Within HSE06, a neutral vacancy on the Mo sublattice (V_Mo) (site 1 of 3) in Hf2Ta3Mo3C8 (#1) (simulation box of 32 atoms) (remark: doubtful: the cells may differ in a second way, such as a distortion that only some of them made, so their differences needn't come from the stated change) is found to have a density of electronic states g(E) within roughly 0.4 eV on either side of the Fermi level of 0.232 states/eV per atom.
Within vdW-DF-cx, In-site Ge (Ge_In) in Y6In2N (#225) (on 1 of 8 sublattice sites) is found to have a density of electronic states g(E) within roughly 0.4 eV on either side of the Fermi level of 0.766 states/eV per atom.
Substitutional Nb (Nb_Sb) in rhombohedral antimony (#166) (on 1 of 54 sublattice sites) was studied in r²SCAN-L, where its density of electronic states g(E) within roughly 0.4 eV on either side of the Fermi level equals 0.277 states/eV per atom.
Within r²SCAN+SOC, Al-site Sb (Sb_Al) in B2 ruthenium aluminide (dopant: Sb, 12.5%) (remark: doubtful) is found to have a density of electronic states g(E) within roughly 0.4 eV on either side of the Fermi level of 0.566 states/eV per atom.
A neutral Sb-on-Hf antisite in Ca2HfZrSb4 (P2/m) (32-atom cell) was studied in rSCAN, where its density of electronic states g(E) within roughly 0.4 eV on either side of the Fermi level equals 0.213 states/eV per atom.
Within HSE03, Au12InSb3 (#42) is found to have a density of electronic states g(E) within roughly 0.4 eV on either side of the Fermi level of 0.261 states/eV per atom.
Ru-site Sn (Sn_Ru) in Ti4RuAlN2 (#187) (on 1 of 4 sublattice sites) was studied in r²SCAN, where its density of electronic states g(E) within roughly 0.4 eV on either side of the Fermi level equals 0.503 states/eV per atom.
Within r²SCAN, Al substituting for Co (site 1 of 3) in La2Co3NiSi4 (C222) (1 in 9) is found to have a density of electronic states g(E) within roughly 0.4 eV on either side of the Fermi level of 0.550 states/eV per atom, a spin polarization near EF of 4.23 %, a total spin magnetic moment of the cell of 8.184 μB and a max. atomic spin moment ms of 1.246 μB.
ZrCo3Si2 (#12) was studied in HISS, where its density of electronic states g(E) within roughly 0.4 eV on either side of the Fermi level equals 0.333 states/eV per atom.
Within r²SCAN, a neutral Mn-on-Si antisite (Mn_Si) in CrMnCoSi (#216) (simulation box of 32 atoms) (remark: doubtful: the cells may be in different spin or electronic states, so their differences needn't come from the stated change) is found to have a density of electronic states g(E) within roughly 0.4 eV on either side of the Fermi level of 0.502 states/eV per atom, a spin polarization near EF of 25.85 %, a total spin magnetic moment of the cell of 42.94 μB and a max. atomic spin moment ms of 3.549 μB.
Within r²SCAN, Al4Co (#12) is found to have a density of electronic states g(E) within roughly 0.4 eV on either side of the Fermi level of 0.307 states/eV per atom.
Within PBEsol, W-site Hf (Hf_W) in VWCr2 (#123) (on 1 of 8 sublattice sites) (remark: doubtful: the average over energy may be far from the value at the Fermi level itself, and can even change the other way) is found to have a density of electronic states g(E) within roughly 0.4 eV on either side of the Fermi level of 0.688 states/eV per atom.
Ti2NbZn (#123) was studied in LDA, where its density of electronic states g(E) within roughly 0.4 eV on either side of the Fermi level equals 1.059 states/eV per atom.
Within r²SCAN, La-site Eu (Eu_La) in T′-lanthanum cuprate (on 1 of 10 sublattice sites) is found to have a density of electronic states g(E) within roughly 0.4 eV on either side of the Fermi level of 0.195 states/eV per atom, a spin polarization near EF of 37.03 %, a total spin magnetic moment of the cell of 5.425 μB and a max. atomic spin moment ms of 6.045 μB.
Within r²SCAN+SOC, Si7C5Ge2 (#44) is found to have a density of electronic states g(E) within roughly 0.4 eV on either side of the Fermi level of 0.116 states/eV per atom.
Within rMS-RPBEl, Cd substituting for Zn (site 2 of 3) in Ba2Au3Zn4Sn (C222) (1 in 12) is found to have a density of electronic states g(E) within roughly 0.4 eV on either side of the Fermi level of 0.494 states/eV per atom.
Within PBEsol, Ga substituting for Co in C15 TiCo2 (Fd-3m) (25% Ga) (remark: doubtful: the average over energy may be far from the value at the Fermi level itself, and can even change the other way) is found to have a density of electronic states g(E) within roughly 0.4 eV on either side of the Fermi level of 1.270 states/eV per atom.
Within HSE06, MnCu3Te4 (#215) is found to have a density of electronic states g(E) within roughly 0.4 eV on either side of the Fermi level of 0.419 states/eV per atom, a spin polarization near EF of 19.77 % and a max. atomic spin moment ms of 3.970 μB.
Sn-site Al (Al_Sn) (next to 6 Ag and 6 Sn) in Au2Ag7Sn3 (#38) (on 1 of 9 sublattice sites) was studied in PBEsol, where its density of electronic states g(E) within roughly 0.4 eV on either side of the Fermi level equals 0.301 states/eV per atom.
Within PBEsol, Ge7Si6C3 (R3m) is found to have a density of electronic states g(E) within roughly 0.4 eV on either side of the Fermi level of 0.144 states/eV per atom.
Within PBEsol, a neutral Ba-on-Sc antisite (Ba_Sc) in Ba3Sc2TaO9 (#164) (simulation box of 30 atoms) is found to have a density of electronic states g(E) within roughly 0.4 eV on either side of the Fermi level of 0.346 states/eV per atom.
Within WC, Mo-site Nb (Nb_Mo) (6-fold site) in ordered W0.5Mo4.5Ge3 (#5) (on 1 of 18 sublattice sites) is found to have a density of electronic states g(E) within roughly 0.4 eV on either side of the Fermi level of 0.673 states/eV per atom.
Within optB88-vdW, W3CoNiAl3 (#190) is found to have a density of electronic states g(E) within roughly 0.4 eV on either side of the Fermi level of 0.781 states/eV per atom.
Sc-site Zr (Zr_Sc) (site 1 of 2) in YSc3Sb4 (#65) (on 1 of 12 sublattice sites) was studied in WC, where its density of electronic states g(E) within roughly 0.4 eV on either side of the Fermi level equals 0.234 states/eV per atom.
Within r²SCAN+D3(BJ)-ATM, Y8IrZn2 (#2) is found to have a density of electronic states g(E) within roughly 0.4 eV on either side of the Fermi level of 0.769 states/eV per atom.
Within PBEsol, Hf3GeCN (#164) is found to have a density of electronic states g(E) within roughly 0.4 eV on either side of the Fermi level of 0.299 states/eV per atom.
Ni5PbAs (#123) was studied in r²SCAN+rVV10, where its density of electronic states g(E) within roughly 0.4 eV on either side of the Fermi level equals 0.534 states/eV per atom.
Mg4Au3Bi (R-3m) was studied in r²SCAN, where its density of electronic states g(E) within roughly 0.4 eV on either side of the Fermi level equals 0.276 states/eV per atom.
Within GFN1-xTB (tight binding), Ge3C2 (Imm2) is found to have a density of electronic states g(E) within roughly 0.4 eV on either side of the Fermi level of 0.017 states/eV per atom.
Within vdW-DF3-opt2, a neutral vacancy on the Zr sublattice (V_Zr) (site 2 of 2) in ordered Zr1.5Ti1.5Au (#25) (simulation box of 32 atoms) is found to have a density of electronic states g(E) within roughly 0.4 eV on either side of the Fermi level of 1.160 states/eV per atom.
Within r²SCAN, Ti5Ni7 (#164) is found to have a density of electronic states g(E) within roughly 0.4 eV on either side of the Fermi level of 1.178 states/eV per atom.
Within HSE06, a neutral Sr vacancy in SrAgCuGe2 (I-4m2) (25-atom cell) is found to have a density of electronic states g(E) within roughly 0.4 eV on either side of the Fermi level of 0.332 states/eV per atom.